DFT results

EuNi6S8 (#148); r²SCAN; formation energy from the elements: -0.66 eV per atom
PrMn6Sn6 (#71); r²SCAN; formation energy from the elements: -0.19 eV per atom
NpFeRh2 (P4/mmm); r²SCAN; formation energy from the elements: -0.45 eV per atom
LaCoSn3 (Cmmm); r²SCAN; formation energy from the elements: -0.43 eV per atom
Li2Tl2Se3S (C2); r²SCAN+rVV10; formation energy from the elements: -0.73 eV per atom
Li4ReO5 (#2); r²SCAN; formation energy from the elements: -2.09 eV per atom
Dy2Cu2In (#127); r²SCAN; formation energy from the elements: -0.46 eV per atom
U6CN5 (C2/m); r²SCAN; formation energy from the elements: -1.31 eV per atom
TlAg2TcBr8 (#2); r²SCAN+rVV10; formation energy from the elements: -0.53 eV per atom
K14In4O13 (#14); r²SCAN; formation energy from the elements: -1.54 eV per atom
AgCu2ThCl8 (#2); r²SCAN+rVV10; formation energy from the elements: -1.44 eV per atom
YMgAg2 (Fm-3m); r²SCAN; formation energy from the elements: -0.29 eV per atom
CaPdPtSi2 (I-4m2); r²SCAN; formation energy from the elements: -0.91 eV per atom
Rb2KUTe4 (#10); r²SCAN+rVV10; formation energy from the elements: -1.12 eV per atom
Ba2CaMg (#99); r²SCAN; formation energy from the elements: -0.02 eV per atom
ordered Mg0.5Zn1.5Ir (#65); r²SCAN; formation energy from the elements: -0.26 eV per atom